Calculated properties

AgCu4NiIn2 in Pm; SCAN; density of states within about 0.2 eV of the Fermi energy: 0.371 states/eV per atom
K<sub>2</sub>TiPoO<sub>6</sub> in Fm-3m, #225; DFT-r2SCAN; incompressibility: 150 GPa
In2B2As3P in Fmm2; RPA@r2SCAN; E<sub>form</sub>: 0.07 eV per atom
B19 TiPd, uniaxial [001] strain of -1%; DFT-HSE06; computed band gap: 0.00 eV
thallium bismuth chloride (TlBiCl<sub>6</sub>) in R-3m, #166; DFT-PBEsol; E<sub>form</sub>: -0.62 eV per atom
magnesium nickel oxide (Mg<sub>3</sub>NiO<sub>4</sub>) in Cmmm, #65; DFT-HSE06; E<sub>form</sub>: -2.48 eV per atom
BaAu<sub>2</sub>AlSn intermetallic in P4/nmm, #129, pressurized to 0.5 GPa; TM; V/N: 23.6 Å³/atom
NbV5 in Cmmm; DFT-PBEsol; Θ<sub>D</sub> (elastic): 316.8 K
HfTiSe2Te2 in C2/m, on the lattice of HfSnSe2Te2; rev-vdW-DF2 (remark: doubtful: the average over energy may be far from the value at the Fermi level itself, and can even change the other way); density of states within about 0.2 eV of the Fermi energy: 0.409 states/eV per atom
francium copper bromide (Fr<sub>4</sub>CuBr<sub>3</sub>) in Cmmm, #65; DFT-PBEsol; polycrystalline longitudinal sound velocity: 1.850 km/s; v<sub>t</sub> (polycrystal): 0.985 km/s; Θ<sub>D</sub> (elastic): 89.61 K
Rb<sub>2</sub>TeO<sub>4</sub> in I4/mmm, #139; DFT-r2SCAN; computed direct band gap: 2.581 eV
Rh7Co in I4/mmm; DFT (LDA); E<sub>form</sub>: 0.03 eV per atom
C4H9NO4Se in Pc, +1.6% biaxial strain in the (001) plane; rVV10 (remark: doubtful); average electron effective mass: 2.57 m0
cesium potassium indium bromide (CsK<sub>2</sub>InBr<sub>4</sub>) in I4/mmm, #139; DFT-PBEsol; hole effective mass m<sub>h</sub>* harmonically averaged over directions: 0.444 m0
Zn<sub>2</sub>Hg<sub>3</sub>S<sub>2</sub>Te<sub>3</sub> in Cm, #8; DFT-HSE06; computed direct band gap: 0.290 eV
strontium zinc hydride (Sr<sub>2</sub>ZnH<sub>6</sub>) in I4/mmm, #139; DFT-PBEsol; hole effective mass m<sub>h</sub>* harmonically averaged over directions: 0.247 m0
lutetium cobalt gallium oxide (LuCoGaO<sub>4</sub>) in Cm, #8, pressurized to 6 GPa; DFT-r2SCAN; V/N: 11.5 Å³/atom
calcium platinum sulfide (CaPtS<sub>3</sub>) in P6<sub>3</sub>/mmc, #194; DFT-HSE06 (remark: doubtful: it includes the strain energy of another functional's geometry); E<sub>form</sub>: -0.83 eV per atom
MgScTi4Ni6 in I4/mmm; DFT-r2SCAN; density of states within about 0.4 eV of the Fermi energy: 0.920 states/eV per atom
Rh3Ni3Cu2Al8 in P4/mmm; SCAN (remark: doubtful: it includes the strain energy of another functional's geometry); E<sub>form</sub>: -0.85 eV per atom
C<sub>8</sub>H<sub>8</sub>Br<sub>4</sub> in P2<sub>1</sub>/c, #14; r2SCAN+D3(BJ) (remark: doubtful); average electron effective mass: 2.38 m0
CrB-type ScSi, under biaxial strain of +3% in the (100) plane; mBEEF; V/N: 18.8 Å³/atom
lead zirconium titanium oxide (Pb<sub>3</sub>ZrTi<sub>2</sub>O<sub>9</sub>) in P4/mmm, #123, pressurized to 3 GPa; rSCAN; average electron effective mass: 0.77 m0
MgZn<sub>5</sub>Se<sub>4</sub>Te<sub>2</sub> in P31m, #157; r2SCAN+D3(BJ); computed band gap: 1.83 eV